First-principles data

crystal & symmetry & system & method & substitutional energy [eV] \\
\hline
Pd12CuIn3 & P4/mmm & Sn substituting for In (site 1 of 2), 1 in 6 & PET-MAD-S 1.6 (machine-learned potential) & -0.14 \\
tetragonal scheelite BiVO4 & - & Zr at the vanadium position (Zr_V), substitution level 1/4 & DFT (PBEsol) & -0.48 \\